* SiHF₂* → SiF₂* + H* on Mo(111): harmonic transition-state theory on optB88-vdW//rev-vdW-DF2 (remark: the same calculation in rev-vdW-DF2 missed its lab check on barriers) log10 of the rate constant of the forward reaction in s⁻¹ at 200 °C 10.3, log10 of the rate constant of the forward reaction in s⁻¹ at 300 °C 10.8, log10 of the rate constant of the forward reaction in s⁻¹ at 400 °C 11.2, 300 °C reverse rate constant per site at unit coverages, log10(k/s⁻¹) 9.0
* the gas-phase dissociative electron attachment e⁻ + GaMe(iPr) → Ga(iPr) + CH3⁻: ωB97M-V//ωB97X-D3(BJ) (remark: not checked against measurements) thermochemical onset at 0 K 1.37 eV
* monoclinic ZrO2 (space group P21/c), Mg on Zr's site, charge -1, spin 1/2, about C1 symmetry, nucleus: Zr with 7 O at 2.05 to 2.25 Å, 2.25 Å from the atom with the most spin: r2SCAN on HSE06 geometries (remark: this charge is never the stable one; the isotropic part lacks core polarization; in a test radical the isotropic part was over 25% off the all-electron value) ⁹¹Zr anisotropic hyperfine coupling constant b (A∥ = a + 2b) 0.54 MHz
* a-InGaZnO₄ (low density, 5.24 g/cc), O atom (bonded to 2 In and 1 Ga; 2.53 Å from the defect) at an O vacancy (charge +2; the missing O was bonded to 2 In and 2 Zn; nearest metals In at 2.4 Å, Zn at 2.4 Å, Zn at 2.5 Å, In at 2.7 Å and Ga at 3.4 Å): DFT-r2SCAN (remark: such values missed their lab check; a learned potential made the glass) ¹⁷O NMR quadrupolar coupling parameter C_Q 4.33 MHz, ηQ 0.51
* hydroxylated α-Al2O3(0001), with 15.3 bridging OH per nm², Br atom (bonded to 3 F, and to O of the surface) of intact adsorbed BrF3, coverage 0.73 per nm²: r2SCAN on r2SCAN+rVV10 geometries net Bader charge of the bromine atom in the ground state 1.44 e
* isolated neutral Li–Ti diatomic system, lowest electronic state found, relative to the separate atoms: scalar-relativistic ωB97M-V (remark: not checked against measurements) pair interaction energy at an interatomic distance of 0.07 Å 8450.8 eV, pair interaction energy at an interatomic distance of 0.1 Å 5011.2 eV, pair interaction energy at an interatomic distance of 0.125 Å 3538.7 eV, pair interaction energy at an interatomic distance of 0.15 Å 2630.8 eV, pair interaction energy at an interatomic distance of 0.2 Å 1595.5 eV, pair interaction energy at an interatomic distance of 0.25 Å 1030.0 eV
* wurtzite AlN (space group P63mc), Ga on Al's site next to a vacancy of N, charge +1, atom: N with 3 Al at 1.88 to 1.90 Å and 1 Ga at 1.96 Å, 2.0 Å from the defect: DFT-r2SCAN (remark: the vacancy's electrons may be shared out unevenly) net Bader charge on N in the ground state -2.19 e, change in N Bader charge relative to the perfect crystal 0.22 e
* gaseous SiMeI, name: iodo(methyl)silicon: binary-encounter-Bethe (BEB) theory on Hartree-Fock orbitals with an ωB97M-V threshold (remark: not checked against measurements) σ_ion (total, electron impact, 70 eV) 11.8 Å², σ_ion (total, electron impact, 100 eV) 10.9 Å², σ_ion (total, electron impact, 200 eV) 7.95 Å², σ_ion (total, electron impact, 500 eV) 4.38 Å², σ_ion (total, electron impact, 1000 eV) 2.59 Å²
* clean Ge(100)-p(2×2) with buckled dimers, etch step NF3(g) → F (on 1 Ge) + NF2 (on 1 Ge) (NF3 breaking its N-F bond), 1.28 nm² cell: r2SCAN+rVV10 F-N separation at the saddle point (bond broken in the reaction) 1.59 angstrom, lower bound on the imaginary frequency of the transition state 388 cm⁻¹
* clean (111) surface of iridium, Br atom (bonded to 3 Ir of the surface) of reacted HBr (split into Br (on Ir) and H (on Ir)), coverage 0.98 per nm²: r2SCAN ΔSCF on r2SCAN+rVV10 geometries (remark: other products may be lower) Br 3d5/2 BE (vs. EF, one-point calibration to experiment) 69.24 eV
* gaseous Mg(EtCp), name: (ethylcyclopentadienyl)magnesium: binary-encounter-Bethe (BEB) theory on Hartree-Fock orbitals with an ωB97M-V threshold (remark: not checked against measurements) σ_ion (total, electron impact, 50 eV) 18.7 Å², σ_ion (total, electron impact, 70 eV) 19.2 Å², σ_ion (total, electron impact, 100 eV) 18.3 Å², σ_ion (total, electron impact, 200 eV) 14.1 Å², σ_ion (total, electron impact, 500 eV) 8.11 Å², σ_ion (total, electron impact, 1000 eV) 4.88 Å²
* 3R-molybdenum disulfide, Ta_Mo defect: DFT-HSE06 (remark: this method missed its lab check) highest stable charge state 0.00 e, lowest stable defect charge state -1 e
* (0001)-oriented LaF₃ surface, reaction La* + 3 F* + N2H4(g) → La vacancy + LaF3(N2H4)(g) at a top La atom (originally bonded to 9 F), 1.33 nm² cell: ωB97M-V//r2SCAN+rVV10 (remark: not checked against measurements) energy change of the overall reaction per etched atom 5.40 eV
* surface decomposition of CH₃CH(CH₃)CH₃* to CH₃CH(CH₂)CH₃* + H* on the Al termination of Al₃Ti(110): optB88-vdW//rev-vdW-DF2 (remark: not checked against measurements) energy change of the surface reaction, each species adsorbed on its own 0.57 eV
* cubic silver (Ag) (space group No. 225), cleavage fracture on (100) planes, cut between atomic planes 2.05 Å apart: DFT-r2SCAN (remark: not checked against measurements) relaxed cleavage energy (sum over both faces, 1×1 cell) 2.02 J/m2, unrelaxed work of separation (both surfaces combined) 2.03 J/m2, maximum traction under rigid separation 12.5 GPa, displacement jump at peak traction 0.6 angstrom, unrelaxed cleavage energy per broken bond 0.27 eV
* gaseous ZrCp2F2: PBE0-D3(BJ) μ 3.09 D, E(HOMO) -6.97 eV, calculated HOMO/LUMO gap, ΔEH-L 6.09 eV, zero point energy 455.2 kJ/mol, standard molar entropy at 298 K 456 J/(mol K), calculated harmonic wavenumber of the strongest IR absorption band 822 cm⁻¹
* orthorhombic scandium monosilicide (ScSi) (space group No. 63), off-center substitutional Cl at the Si site: DFT-r2SCAN (remark: not checked against measurements) formation energy relative to the most stable Cl site in the extreme Sc-rich limit, where a native defect has zero formation energy 0.00 eV, formation energy relative to the most stable Cl site in the extreme Si-rich limit, where a native defect has zero formation energy 0.87 eV, formation energy above that of the most favorable Cl site, for chemical potentials at the middle of their allowed range 0.00 eV
* bare tungsten(110), HfCl4 adsorbed on a full inhibitor layer of 1-hexene (bound by BuCHCH2 → C6H11* + ½ H2; 3.4 per nm²), 1.48 nm² cell, gas at 10 Pa: transition-state theory on r2SCAN+rVV10 (remark: not checked against measurements; with estimated vibrations) log10 θeq of the intact molecule at 250 °C, neglecting reactions -8.4
* the gas-phase dissociative ionization e⁻ + SiH(OH)2 → Si(OH)2⁺ + H + 2 e⁻: PBE0-D3(BJ)//ωB97X-D3(BJ) (remark: not checked against measurements) thermochemical onset at 0 K 10.74 eV
* the first intermediate in the aqueous cleavage of the Si-O bond of Si(OH)2F-OSi(OH)3 (a cluster model of SiO2) by water (helped by NH4⁺), 3 further explicit waters, etchant at 1 mol/L, associative path; at this point: adduct: ωB97M-V/SMD//B3LYP-D4 Si–O(leaving group) Wiberg bond index 0.69, IAO charge on the central Si atom 1.94 e, leaving O atom charge (IAO) -1.02 e
* bare TiC(100), surface Ti atom (bonded to 5 C; 0.1 Å below the surface's top heavy atom; one of 13 alike): PBEsol ΔSCF on r2SCAN+rVV10 geometries (remark: its lab check passed, but had no case like this; its calibration, in a metal, may not carry over) Ti 2p3/2 BE (vs. EF, one-point calibration to experiment) 454.09 eV
* boron at the (101̄3)[12̄10] symmetric tilt grain boundary in hcp ruthenium, most stable site, one solute atom per 0.67 nm²: DFT-r2SCAN solute-to-nearest-Ru distance for the B solute 2.11 angstrom, atoms-in-molecules (AIM) charge of the B solute atom -0.17 e, Voronoi polyhedral volume of the B solute atom 9.0 Å^3
* an O vacancy near the interface of amorphous Al2O3 on amorphous InGa3Zn2O8, 4.2 Å into the amorphous Al2O3 from interface 1, at a site bonded to 4 Al: TASK (remark: one site in one model; a lower structure may be missing; the same calculation in HSE06 missed its lab check) Hubbard U of the defect level, U_eff, with q = +1 as the middle charge state -0.93 eV
* pseudomorphic Pd on bare cubic TaN(100): r2SCAN+rVV10 (remark: this method missed its lab check on wetting; depends on the slab's thickness, as the crystal is unstable; includes a change of the substrate itself; a soft, vacancy-free slab, unlike the real crystal; the slab's layers can slide, which moves energies by 0.2 eV) adsorption energy per atom of the first monolayer, free-atom reference (positive = exothermic) 4.28 eV
* CrB-type niobium monoboride: r2SCAN+rVV10//rev-vdW-DF2 (remark: not checked against measurements) formation enthalpy -0.9 eV per atom
* TiO₂(001) (anatase, hydroxylated, terminal OH at 4.7 nm⁻²), Ti atom (in C4H13N2OTi; bonded to 2 N and O, and to 2 O of the surface) of the adsorbed product of the step O-Ti(NMe2)3* + H2O → O-Ti(NMe2)2(OH)* + HNMe2 (earlier: Ti(NMe2)4 binds at O-H and loses NMe2 as HNMe2), coverage 0.78 per nm²: HSE06 ΔSCF on r2SCAN+rVV10 geometries (remark: not checked against measurements; the real surface's full reconstruction is left out; the product may have lower forms; less sure for a transition metal in a compound) core-level Ti 2p3/2 binding-energy shift (relative to Ti bonded to 4 N in gaseous Ti(NMe2)4) 1.18 eV
* β1-NiZn (space group P4/mmm): r2SCAN + Boltzmann transport (remark: this method missed its lab check) electron-phonon resistivity at 295 K along [100] 4.91 uOhm cm, electrical resistivity due to phonon scattering at 295 K, current along c 2.48 uOhm cm, orientationally averaged phonon-limited resistivity at 295 K 3.70 uOhm cm
* methylated amorphous SiO₂ with 2.8 × 10¹⁴ Si-CH₃/cm² and 1.4 × 10¹⁴ OH/cm² (SiOCH model), butyl(dimethylamino)dimethylsilane adsorbed, 1.45 nm² cell, gas at 10 Pa: transition-state theory on HSE06-D3(BJ)//r2SCAN+rVV10 (remark: not checked against measurements; one patch of a glass that a learned potential made; the slab may have a lower form) log10 θeq of the intact molecule at 250 °C, neglecting reactions -4.8
* polar orthorhombic (Pca21) HfO₂ with Sc on 6.25% of the cation sites and Nb on 6.25% of the cation sites, stress-free, one quasi-random Hf28Sc2Nb2O64 cell, single domain, axis 1 the long one and 3 along the polarization as counted from fluorite: r2SCAN+rVV10 clamped-ion piezoelectric coefficient e33 0.63 C/m², internal-relaxation part of the piezoelectric stress coefficient e33 -2.02 C/m², clamped-ion elastic stiffness constant c33 452 GPa
* cubic boron nitride (BN) (space group No. 216), P_N defect, neutral, 1e20 defects/cm³, 300 K, relaxation-time approximation: r2SCAN + T-matrix and Boltzmann transport (remark: this method missed its lab check) frequency at which the cumulative κL reaches 50% of its total 7.8 THz, phonon mean free path ℓ at which the normalised accumulated κ is 50% 390 nm
* Y-for-Hf substitution at a (011)-plane 90° domain wall with head-to-tail polarization in the Pca2_1 phase of HfO₂, a twin that exchanges b and c, by the operation (a,c,b), charge -1, defect at (0, 0, 0) of the non-polar parent's cell, one defect per 74 Å² of wall: LDA on r2SCAN+rVV10 geometries (remark: not checked against measurements; the periodic cell distorts the wall's potential step; uncorrected for its images' field, which can attract the wall) defect–wall interaction energy, with attraction counted as positive 0.041 eV, magnitude of the defect energy difference between the two domains 0.001 eV
* amorphous mixed oxide of indium, gallium and zinc in the atomic proportions 1:1:4, O atom (of a hydroxyl; neighbours Ga at 1.88 Å (which has 4 O), Zn at 2.05 Å (5 O), Zn at 2.24 Å (5 O); H at 1.010 Å; 1.01 Å from the defect) at interstitial H (charge +1; as a hydroxyl; nearest metals Zn at 2.3 Å, Ga at 2.4 Å, Ga at 2.7 Å, Zn at 2.8 Å and Zn at 3.2 Å): HSE06 on r2SCAN geometries (remark: such values missed their lab check; a learned potential made the glass; includes a lasting rearrangement of the glass; the sign means little, as η is near 1) ¹⁷O NMR quadrupolar coupling parameter C_Q -4.55 MHz, ηQ 0.93